First-principles data

Within DFT-PBEsol, antisite disorder in molybdenum disilicide [I4/mmm] (LRO parameter η = 0.50 (η = 1 perfectly ordered, η = 0 random), spins initialized parallel) (remark: the lattice partly rebuilt itself on relaxing; a cell changed shape, which a film might not allow; relaxed without spin) is found to have a minimum Mo–Mo nearest-neighbor distance of 2.41 Å, a smallest separation between any molybdenum atom and its nearest silicon neighbour of 2.35 Å and a minimum Si–Si nearest-neighbor distance of 2.29 Å.
Randomly placed Mo atoms on Ta sites in Ta [Im-3m] (3.0 per 100 lattice sites) was studied in DFT-PBEsol, where its minimum Mo–Mo nearest-neighbor distance equals 2.79 Å, its smallest separation between any molybdenum atom and its nearest tantalum neighbour equals 2.75 Å and its minimum Ta–Ta nearest-neighbor distance equals 2.79 Å.